First-principles data

formula; space group; case; theory; remark; lowest eigenvalue of the saddle-point elastic dipole tensor relative to the orientation-averaged ground state (positive for lattice expansion) [eV]; middle principal value of the elastic dipole difference between the transition state and the orientational average of the ground state, positive for expansion [eV]; largest eigenvalue of ΔPij = Pij(saddle) − ⟨Pij(ground state)⟩ averaged over orientations (positive for lattice expansion) [eV]
HfO2; Pca21; S migration by the vacancy mechanism, path: the lowest for long-range travel along one line, on O's site, paired with a vacancy of O, charge +2; GGA-PBEsol; "a rival form or path lies close; not checked against measurements"; -1.5; 8.2; 13.3
4H-SiC; -; Zn_i migration, path: the lowest for long-range travel within one plane, charge 0; HSE; "a rival form or path lies close; not checked against measurements"; -5.2; -5.0; 7.7